Simulation summary

- Ga₂SiSe in Aem2, orthorhombic: HSE06 computed band gap Eg 0.94 eV